Simulation summary

Task: estimate the DD-RSH-CAM result for Sc2Ti2O7 [Fd-3m, #227].
Answer: theoretical energy by which the lowest direct gap exceeds the band gap with the DD-RSH-CAM functional 0.07 eV

Task: estimate the DD-RSH-CAM with spin-orbit coupling result for cubic CsK2Sb.
Answer: theoretical energy by which the lowest direct gap exceeds the band gap with the DD-RSH-CAM functional 0.00 eV

Task: estimate the DD-RSH-CAM with spin-orbit coupling result for Ca2Ge7O16 [P-4b2, #117].
Answer: theoretical energy by which the lowest direct gap exceeds the band gap with the DD-RSH-CAM functional 0.00 eV

Q: What does DD-RSH-CAM with spin-orbit coupling give for HgAu4Ge2S7 [Cc, #9]?
A: The theoretical energy by which the lowest direct gap exceeds the band gap with the DD-RSH-CAM functional is 0.01 eV.

Q: What does DD-RSH-CAM give for CaMgS2 [R-3m, #166]?
A: The theoretical energy by which the lowest direct gap exceeds the band gap with the DD-RSH-CAM functional is 0.84 eV.

Q: What does DD-RSH-CAM give for Pm2SeO6 [P21/c, #14] (remark: 4f levels left out)?
A: The theoretical energy by which the lowest direct gap exceeds the band gap with the DD-RSH-CAM functional is 0.18 eV.

Task: estimate the DD-RSH-CAM with spin-orbit coupling result for Sr2CaTi3O9 [P4/mmm, #123].
Answer: theoretical energy by which the lowest direct gap exceeds the band gap with the DD-RSH-CAM functional 0.48 eV

Task: estimate the DD-RSH-CAM with spin-orbit coupling result for SrGa2S4 [Cccm, #66].
Answer: theoretical energy by which the lowest direct gap exceeds the band gap with the DD-RSH-CAM functional 0.10 eV

Q: What does DD-RSH-CAM with spin-orbit coupling give for Mo2SeS3 [P3m1]?
A: The theoretical energy by which the lowest direct gap exceeds the band gap with the DD-RSH-CAM functional is 0.33 eV.

Task: estimate the DD-RSH-CAM with spin-orbit coupling result for Rb2Ga2B2P4O16(OH)2 [P1, #1].
Answer: theoretical energy by which the lowest direct gap exceeds the band gap with the DD-RSH-CAM functional 0.00 eV

Q: What does DD-RSH-CAM with spin-orbit coupling give for AgZn2AlSe4 [I-42m, #121]?
A: The theoretical energy by which the lowest direct gap exceeds the band gap with the DD-RSH-CAM functional is 0.00 eV.

Q: What does DD-RSH-CAM with spin-orbit coupling give for Rb3GeTe3 [C2/c, #15]?
A: The theoretical energy by which the lowest direct gap exceeds the band gap with the DD-RSH-CAM functional is 0.02 eV.

Q: What does DD-RSH-CAM with spin-orbit coupling give for Ag2MgSiSe4 [I-42m]?
A: The theoretical energy by which the lowest direct gap exceeds the band gap with the DD-RSH-CAM functional is 0.00 eV.

Task: estimate the DD-RSH-CAM with spin-orbit coupling result for AgZnGaTe3 [I-42d, #122].
Answer: theoretical energy by which the lowest direct gap exceeds the band gap with the DD-RSH-CAM functional 0.00 eV

Q: What does DD-RSH-CAM with spin-orbit coupling give for Na2CuTaSe4 [Fddd, #70]?
A: The theoretical energy by which the lowest direct gap exceeds the band gap with the DD-RSH-CAM functional is 0.00 eV.

Task: estimate the DD-RSH-CAM result for ScAl3N4 [Cm, #8].
Answer: theoretical energy by which the lowest direct gap exceeds the band gap with the DD-RSH-CAM functional 0.05 eV

Q: What does DD-RSH-CAM give for Er2ZnS4 [Pnma] (remark: 4f levels left out)?
A: The theoretical energy by which the lowest direct gap exceeds the band gap with the DD-RSH-CAM functional is 0.00 eV.

Q: What does DD-RSH-CAM with spin-orbit coupling give for NaTa3O8 [Ibam, #72]?
A: The theoretical energy by which the lowest direct gap exceeds the band gap with the DD-RSH-CAM functional is 0.18 eV.

Q: What does DD-RSH-CAM with spin-orbit coupling give for BaY2O4 [Pnma, #62]?
A: The theoretical energy by which the lowest direct gap exceeds the band gap with the DD-RSH-CAM functional is 0.00 eV.

Q: What does DD-RSH-CAM with spin-orbit coupling give for Ba2CdAs2 [Ibam, #72]?
A: The theoretical energy by which the lowest direct gap exceeds the band gap with the DD-RSH-CAM functional is 0.17 eV.

Q: What does DD-RSH-CAM with spin-orbit coupling give for Zn2SiO5 [Imm2, #44]?
A: The theoretical energy by which the lowest direct gap exceeds the band gap with the DD-RSH-CAM functional is 0.04 eV.

Task: estimate the DD-RSH-CAM with spin-orbit coupling result for CdAlSbS [Pca21].
Answer: theoretical energy by which the lowest direct gap exceeds the band gap with the DD-RSH-CAM functional 0.00 eV

Q: What does DD-RSH-CAM with spin-orbit coupling give for Mg3TeO6 [R3]?
A: The theoretical energy by which the lowest direct gap exceeds the band gap with the DD-RSH-CAM functional is 0.11 eV.

Task: estimate the DD-RSH-CAM with spin-orbit coupling result for MgHgS2 [P-4m2, #115].
Answer: theoretical energy by which the lowest direct gap exceeds the band gap with the DD-RSH-CAM functional 0.00 eV

Task: estimate the DD-RSH-CAM with spin-orbit coupling result for AgCd2GaSe4 [I-42m, #121].
Answer: theoretical energy by which the lowest direct gap exceeds the band gap with the DD-RSH-CAM functional 0.00 eV

Q: What does DD-RSH-CAM with spin-orbit coupling give for InAl2P3 [Cc, #9]?
A: The theoretical energy by which the lowest direct gap exceeds the band gap with the DD-RSH-CAM functional is 0.21 eV.

Task: estimate the DD-RSH-CAM with spin-orbit coupling result for Sb4Se3S3 [P21/m, #11].
Answer: theoretical energy by which the lowest direct gap exceeds the band gap with the DD-RSH-CAM functional 0.11 eV

Task: estimate the DD-RSH-CAM with spin-orbit coupling result for Sr2CaWO6 [P21/c].
Answer: theoretical energy by which the lowest direct gap exceeds the band gap with the DD-RSH-CAM functional 0.07 eV

Q: What does DD-RSH-CAM with spin-orbit coupling give for YAgTe2 [P-421m, #113]?
A: The theoretical energy by which the lowest direct gap exceeds the band gap with the DD-RSH-CAM functional is 0.03 eV.

Q: What does DD-RSH-CAM with spin-orbit coupling give for Cd4Se3S [Pmn21, #31]?
A: The theoretical energy by which the lowest direct gap exceeds the band gap with the DD-RSH-CAM functional is 0.00 eV.

Q: What does DD-RSH-CAM give for C2N2 [Pbca, #61]?
A: The theoretical energy by which the lowest direct gap exceeds the band gap with the DD-RSH-CAM functional is 0.00 eV.

Task: estimate the DD-RSH-CAM result for Sm3InS6 [Pnnm, #58] (remark: 4f levels left out).
Answer: theoretical energy by which the lowest direct gap exceeds the band gap with the DD-RSH-CAM functional 0.00 eV